VMoSi2C4 (P3m1), fixed WMoSi2C4 cell
functional: r2SCAN
calculated electronic band gap: 0.00 eV

MgS (magnesium sulfide) (P4_2/mnm)
functional: r2SCAN
calculated electronic band gap: 4.07 eV